Compound	Space group	Case	Functional	Volume [Å³/atom]
AlPdAg₅	#1	8 GPa	MACE-MPA-0 (machine-learned potential)	16
Mg₂Ge₃	#12	-	LDA	19